## amorphous indium-gallium oxide (1:2 In:Ga), O atom (neighbours Ga at 1.84 Å (which has 4 O), Ga at 1.90 Å (4 O), In at 2.11 Å (5 O); 2.45 Å from the defect) at an O vacancy (charge +2; the missing O was bonded to 2 In and 2 Ga; nearest metals Ga at 2.3 Å, In at 2.4 Å, Ga at 2.4 Å, In at 2.4 Å and Ga at 3.3 Å), broadened by 1 eV, energy scale aligned to the experimental peak of ZnO
r2SCAN with a full core hole results
remark: such values missed their lab check; a learned potential made the glass
onset of the O K-edge absorption (where the cross-section reaches 0.25 Mb): 532.28 eV
centroid of the O K-edge absorption (over 528 to 548 eV): 538.48 eV
peak energy of the O K-edge absorption (1st of 4 peaks): 533.8 eV
peak energy of the O K-edge absorption (2nd of 4 peaks): 535.2 eV
peak energy of the O K-edge absorption (3rd of 4 peaks): 537.0 eV
peak energy of the O K-edge absorption (4th of 4 peaks): 545.9 eV

## amorphous GeSe2 network, one Cl2 molecule, site of lowest insertion energy in one supercell, nearest atom of the unperturbed glass 3.14 Å from its center, tightest contact Cl–Se 2.93 Å
r2SCAN on r2SCAN+rVV10 geometries results
remark: not checked against measurements; a learned potential made the glass; for the intact gas, which may also react with the glass
solution energy (from the free gas, negative if bound): -0.25 eV

## addition of one C5H7O2⁻ ligand to [Zn(C5H7O2)(H2O)4]⁺ in water to form neutral [Zn(C5H7O2)2(H2O)2] with loss of 2 H2O, ligand, in any protonation state: acetylacetonate
ωB97M-V/SMD//B3LYP-D4 with no outer waters results
remark: this method missed its lab check; the method's mean absolute error on like measurements is 9.3 log units
log10 of the binding constant at 25 °C: 11.5
standard Gibbs energy of reaction at 25 °C: -65.4 kJ/mol

## slab model of the orthorhombic Pca21 Hf0.5Zr0.5O2 (101) surface (free-standing, 8 cation layers), polar axis c, Hf and Zr in alternate planes, with 1 × (3 O replaced by 2 N) on each face per 37 Å² cell, faces named by its polarization as cut
r2SCAN+rVV10 results
remark: not checked against measurements; the film left that phase as it relaxed, and what it became depends on the search
mean cation Bader charge in cation layer 7 (counted from the polarization's positive face): 2.58 e
mean cation Bader charge in cation layer 8 (counted from the polarization's positive face): 2.46 e

## amorphous In-Ga-Zn-O (In:Ga:Zn = 3:1:2), In atom (bonded to 4 O and 1 H; to 5 O without the defect; 1.75 Å from the defect) at interstitial H (charge -1; as H on metal; nearest metals Zn at 1.7 Å, In at 1.8 Å, In at 2.8 Å, In at 2.8 Å and Ga at 3.4 Å)
DFT-r2SCAN results
remark: not checked against measurements; a learned potential made the glass; usually not the lowest form at this charge; without the cell's charged background, about 0.2 eV higher per unit of positive charge; with the core hole its sign may differ
initial-state In 1s binding-energy shift (relative to its element's mean in the defect-free film): -0.18 eV
initial-state In 1s binding-energy shift (relative to the same atom without the defect): -0.16 eV

## bond cleavage in adsorbed MoOI3 yielding MoI3* + O* on the Mo/Si termination of tetragonal MoSi2(110)
harmonic transition-state theory on RPBE//rev-vdW-DF2 results
remark: the barrier may be far too high, as the top wasn't joined to the reactant; no saddle, as the path falls straight to the products
log10 of the forward rate constant in s⁻¹ (200 °C): 4.1
log10 of the forward rate constant in s⁻¹ (300 °C): 5.5
log10 of the forward rate constant in s⁻¹ (400 °C): 6.5
log10 of the backward rate constant in s⁻¹ (300 °C, per site at unit coverages): 7.2

## monoclinic HfO2 (P2_1/c), pair made of Mg on the Hf site and a vacancy on the O sublattice, 3-fold Hf-coordinated O site, mean distance 2.08 Å, total magnetic moment 0 μB for q = 0 and 1 μB for q = -1, metastable configuration for q = 0
DD-r2SCAN results
remark: such barriers missed their lab check, and real ones can be far lower
classical capture barrier from the configuration-coordinate curves (electron capture at charge 0): 0.07 eV
Marcus capture barrier (electron capture at charge 0): 0.06 eV

## CH3CHNCH3* dissociating to CH3CNCH3* + H* on Al/Cu-terminated η2-CuAl(001) (b < c < a)
RPBE//rev-vdW-DF2 results
activation barrier from the adsorbed reactant: 0.42 eV
energy of the transition state relative to the gas-phase reactant: -0.37 eV

## AsGeSe (Pnna), B interstitial, chemical potentials referenced to the elemental phases
DFT-HSE06 results
remark: a lower state may be missing; not checked against measurements
formation energy with Fermi level at valence band top (charge +3): 0.65 eV
formation energy with Fermi level at valence band top (charge 0): 2.19 eV
formation energy with Fermi level at valence band top (charge -1): 3.62 eV
formation energy with Fermi level at valence band top (charge -3): 7.65 eV

## ZrN (Fm-3m), in uniaxial strain normal to (111), lateral lattice held
DFT-r2SCAN results
remark: not checked against measurements; approximate; only a few wavevectors were tested
true stress at the first instability (by a soft phonon): 51.7 GPa
engineering tensile strain at the first instability: 16.2 %

## pristine Al(110) after an uptake of 4.4 Br atoms nm⁻², recoil ejection of AlBr from the surface, recoil group: whole AlBr, direction: outward normal, Al-Al bonds to surface: 7, depth of group's Al below highest atom: 2.31 Å, cell: 0.90 nm², temperature: 0 K
r2SCAN+rVV10 on r2SCAN geometries results
remark: the same calculation in r2SCAN missed its lab check on differences between elements' cohesive energies
frozen-atom removal energy (to take neutral AlBr far away with every atom frozen): 2.81 eV

## step Mo(acac)3* → Mo(acac)2* + acac* on the (110) face of molybdenum precovered by 3.4 C2H5 adsorbates per nm², 1.75 nm² cell, acac: acetylacetonate
RPBE//rev-vdW-DF2 results
remark: it binds differently on the clean surface; the top lies below the separated reactants or products
energy of the transition state less that on the clean surface, both relative to the gas: 2.19 eV

## amorphous In-Ga oxide (In:Ga = 3:1), O atom (of those within 4 Å) whose 1s level changes most at an O vacancy holding two H (charge 0)
r2SCAN ΔSCF results
remark: not checked against measurements; a learned potential made the glass
core-level O 1s binding-energy shift (relative to its element's mean in the defect-free film, mean over 8 sites): -0.24 eV
core-level O 1s binding-energy shift (relative to its element's mean in the defect-free film, lowest of 8 sites): -0.58 eV
core-level O 1s binding-energy shift (relative to its element's mean in the defect-free film, highest of 8 sites): 0.23 eV
scatter (1σ) of the core-level O 1s binding-energy shift (over 8 sites): 0.27 eV

## amorphous indium-zinc oxide (2:1 In:Zn), O atom (bonded to 1 In and 3 Zn; 3.90 Å from the defect) at an O vacancy (charge +2; the missing O was bonded to 2 In and 1 Zn; nearest metals In at 2.4 Å, Zn at 2.6 Å, In at 2.8 Å, In at 3.0 Å and In at 3.1 Å)
DFT-r2SCAN results
remark: not checked against measurements; a learned potential made the glass; without the cell's charged background, about 0.2 eV higher per unit of positive charge; with the core hole its sign may differ
initial-state O 1s binding-energy shift (relative to its element's mean in the defect-free film): 0.11 eV
initial-state O 1s binding-energy shift (relative to the same atom without the defect): -0.09 eV

## Sn on Ga's site with added H near the interface of amorphous Al2O3 on β-Ga2O3(-201), 0.5 Å inside β-phase Ga2O3 from interface #1
DFT-HSE06 results
remark: one site in one model
net spin moment (charge state +2): 0.00 μB

## fluorinated monoclinic ZrO2(-111), with 18.0 F per nm², ligand transfer F* + AlCl(CH3)2 → Cl* + AlF(CH3)2, which hands Cl to a top Zr atom (originally bonded to 5 F and 3 O; already with 1 Cl in place of as many F), 1.33 nm² cell
HSE06-D3(BJ)//r2SCAN+rVV10 results
remark: not checked against measurements; the starting surface has a lower form; the surface is metastable, as it has a lower form
adsorption energy before reaction (negative if bound): -1.64 eV
reaction energy (from the separated reactants to the adsorbed products, before desorption): -0.99 eV